With DD-RSH-CAM, we obtain for argon in an interstitial position in ferroelectric orthorhombic HfO$_2$ a d$_{min}$(Ar–Hf), q = +4 of 2.43 Å, a d$_{min}$(Ar–O), q = 0 of 2.39 Å and a d$_{min}$(Ar–O), q = -2 of 2.39 Å.